Simulation summary

Crystal, Symmetry, Theory, Electronic DOS in a window of about ±0.2 eV centered on the Fermi energy [states/eV per atom]
Zr₅Ru, P4/mmm, EV93, 1.045